Calculations on BaTaTeO6 in P-31c with r²SCAN yield an ε_2 at 0.5 eV excluding the intraband (Drude) term of 0.00, an ε_2 at 0.75 eV excluding the intraband (Drude) term of 0.00, an ε_2 at 1 eV excluding the intraband (Drude) term of 0.00, an ε_2 at 1.25 eV excluding the intraband (Drude) term of 0.00, an ε_2 at 1.5 eV excluding the intraband (Drude) term of 0.00 and an ε_2 at 2 eV excluding the intraband (Drude) term of 0.00.